Formula, Symmetry, System, Method, "Coherence fraction κ_C/κ_L at 300 K (r2SCAN+U, BTE, one element's mass changed) [%]", "4ph share of the total scattering rate of heat-carrying phonons at 300 K (r2SCAN+U phonon BTE, mass substitution on one element) [%]", "Mean free path above which phonons carry half of the heat at 300 K (Boltzmann transport equation, r²SCAN+U, altered mass for one element) [nm]", "κ_L along a at 300 K (r2SCAN+U BTE, one element's mass changed) [W/mK]", "Lattice thermal conductivity along the b axis at 300 K (BTE, r2SCAN+U) with the atomic mass of one element modified [W/mK]", "Lattice thermal conductivity along the c axis at 300 K (BTE, r2SCAN+U, one element's mass altered) [W/mK]"
BeRh2O4, Pnma, "temperature: 300, mass of: Rh, mass: 52.0", "Boltzmann equation in r2SCAN+U, with Rh's mass set to 52", 0.52, 1.6, 148.3, 68.72, 80.98, 75.16
3R-CuO2Rh, -, "temperature: 300, mass of: Rh, mass: 69.7", "Boltzmann equation in r2SCAN+U, with Rh's mass set to 69.7", 0.09, 19.5, 75.4, 78.68, 78.68, 68.32